DFT results

Q: What does r2SCAN ΔSCF give for Mo on In's site next to interstitial O in bixbyite In2O3 in Ia-3 (charge +3, on the In site with 6 O at 2.13 to 2.23 Å, atom: Mo with 7 O at 1.84 to 2.10 Å, part of the defect) (remark: such values missed their lab check, which had only other elements)?
A: The initial-state term of ΔEB(Mo 3d) (reference: Mo on the In site, defect charge +3) is 0.12 eV.